{"compound": "Cd2Hg2SeSTe2", "space_group": "Pmm2", "system": "under biaxial strain of +1% in the (001) plane", "method": "LDA", "first-shell Hg bond distance (max.) [Å]": 2.774, "(001) out-of-plane strain [%]": -1.490}
{"compound": "Zn3HgTe4", "space_group": "Amm2", "system": "uniaxial strain ∥ [010]: -3%", "method": "PBEsol", "first-shell Hg bond distance (max.) [Å]": 2.765, "mean transverse normal strain [%]": 0.905}
{"compound": "ZnHgCd4S6", "space_group": "Cm", "system": "under an applied pressure of 1 GPa", "method": "PBE", "first-shell Hg bond distance (max.) [Å]": 2.569, "ΔV/V_0 [%]": -1.728}
{"compound": "ZnHgPb6Se8", "space_group": "P2/m", "system": "under biaxial strain of +2.4% in the (001) plane", "method": "PBE", "first-shell Hg bond distance (max.) [Å]": 2.518, "(001) out-of-plane strain [%]": -1.445}
{"compound": "BeHgZn2Te4", "space_group": "C2", "system": "+1.6% biaxial strain in the (001) plane", "method": "PBEsol", "first-shell Hg bond distance (max.) [Å]": 2.806, "(001) out-of-plane strain [%]": -1.143}
{"compound": "HgCd2BeTe4", "space_group": "Pm", "system": "under biaxial strain of +1.5% in the (010) plane", "method": "PBE", "first-shell Hg bond distance (max.) [Å]": 2.897, "(010) out-of-plane strain [%]": -1.159}
{"compound": "Zn2Hg2CdS5", "space_group": "Imm2", "system": "under biaxial strain of -1.5% in the (010) plane", "method": "r2SCAN", "first-shell Hg bond distance (max.) [Å]": 2.558, "(010) out-of-plane strain [%]": 1.326}
{"compound": "Zn4Hg4S5Se3", "space_group": "Cm", "system": "uniaxial strain ∥ [100]: +3%", "method": "PBEsol", "first-shell Hg bond distance (max.) [Å]": 2.652, "mean transverse normal strain [%]": -1.039}
{"compound": "HgCd3S3Se", "space_group": "Pm", "system": "uniaxial strain ∥ [001]: +1.5%", "method": "PBEsol", "first-shell Hg bond distance (max.) [Å]": 2.635, "mean transverse normal strain [%]": -0.546}
{"compound": "HgZn5S4Se2", "space_group": "Cm", "system": "+0.5% biaxial strain in the (001) plane", "method": "r2SCAN", "first-shell Hg bond distance (max.) [Å]": 2.630, "(001) out-of-plane strain [%]": -0.323}
{"compound": "HgSTe4", "space_group": "Pmmn", "method": "r2SCAN", "first-shell Hg bond distance (max.) [Å]": 3.195}